First-principles data

Formula & System & Method & Remark & Result \\
\hline
a-SiO$_{2}$ (4.1 OH/nm²) & reaction O-H* + SiH2I2 → O-SiHI2* + H2 (first ligand exchange), 1.45 nm² surface cell & HSE06-D3(BJ)//r2SCAN+rVV10 with a CCSD(T) cluster correction & not checked against measurements; one patch of a glass that a learned potential made & energy change on reactant adsorption (adsorbed minus separated) -0.91 eV; energy of the separated products relative to the separated reactants -1.32 eV; reaction energy ΔE$_{r}$ before product desorption, referenced to the separated reactants -1.42 eV; E$_{des}$ of the gas-phase product 0.09 eV \\
H/Si(110) surface, H-covered everywhere but the reaction site & reaction SiH4(g) → SiH3* + H* (dissociative adsorption) at two bonded surface atoms (bare Si and bare Si), surface cell area 1.25 nm² & RPBE//r2SCAN+rVV10 & not checked against measurements & energy of adsorption before reaction, with negative values for bound states 0.14 eV; energy change on going from the separated reactants to the product -1.68 eV \\
Si0.5Ge0.5(100)-(2×1), with one H on each dimer atom & etch step (*Ge)2(*SiH)GeH + H2O(g) → (*Ge)2(*SiH)Ge(OH) + H2(g) (H2O replacing H), 1.22 nm² cell & HSE06-D3(BJ)//r2SCAN+rVV10 & not checked against measurements; one random arrangement of the alloy & energy of adsorption before the reaction step (negative if bound) -0.24 eV; net reaction energy including product desorption, relative to the separated reactants 0.13 eV; ΔE from separated reactants to adsorbed products, prior to desorption 0.03 eV; desorption energy of the volatile product 0.10 eV \\
dimerized Ge(100)-(2×1) with one terminal Ge-H bond per dimer atom & etch step (*Ge)2(*GeH)GeF + HCl(g) → (*Ge)(*GeH)GeClF + *GeH (HCl breaking the Ge-Ge back bond), 1.28 nm² supercell & r2SCAN+rVV10 & not checked against measurements & energy change on adsorption of the intact reactant (negative if bound) -0.42 eV; E$_{rxn}$ (product minus isolated reactants) -0.17 eV \\
clean GaAs(001)-β2(2×4) & reaction Ga(CH3)3(g) → Ga(CH3)2* + CH3* (dissociative adsorption) at the two atoms of one dimer (bare As and bare As), topmost dimer, cell area 2.55 nm² & HSE06-D3(BJ)//r2SCAN+rVV10 & not checked against measurements & energy of adsorption before reaction, with negative values for bound states -0.76 eV; energy change on going from the separated reactants to the product -1.46 eV \\
clean surface of amorphous HfO$_{2}$ & ligand transfer O* + Hacnac → O-H* + acnac* (acnac = 4-iminopent-2-en-2-olate), which hands acnac to a top Hf atom (originally bonded to 5 O), surface unit cell of 1.19 nm² & rev-vdW-DF2//r2SCAN+rVV10 & not checked against measurements; one patch of a glass that a learned potential made & energy of adsorption before the reaction step (negative if bound) -2.20 eV; energy change from the separated reactants to the product -1.79 eV; reaction energy (from the separated reactants to the product, in the surface's lowest form found) -2.63 eV \\
β-Si$_{3}$N$_{4}$ (0001) surface with NH$_{2}$ and NH densities of 6.0 and 6.0 nm⁻², respectively & reaction N-H* + MoCl5 → N-MoCl4* + HCl (first ligand exchange), surface cell area 1.50 nm² & rev-vdW-DF2//r2SCAN+rVV10 & not checked against measurements & energy of adsorption before reaction, with negative values for bound states -1.31 eV; energy of the adsorbed products relative to the separated reactants, before desorption -0.86 eV \\